First-principles data

Calculations on Ru substituting for Sn in LiNbO3-type ZnSnO3 (R3c) (1 in 8) with MACE-MPA-0 (machine-learned potential) yield a substitution energy of 2.94 eV.
With PET-MAD-S 1.6 (machine-learned potential), we obtain for the Sb_{Sn} defect in Sn3Zr5C (P6_3/mcm, no. 193) (on 1 of 12 sublattice sites) a substitution energy of -0.47 eV.
Calculations on Ca substituting for Ta (13-fold site) in Ta2Se (P4/nmm) (1 in 16) with r²SCAN+D3(BJ) yield a substitution energy of -0.58 eV.
Calculations on the Au_{Pt} defect (next to 8 Al, 2 Cu and 1 Pt) in Al6CuNiPt2 (Cm, no. 8) (on 1 of 6 sublattice sites) with r²SCAN yield a substitution energy of 1.85 eV.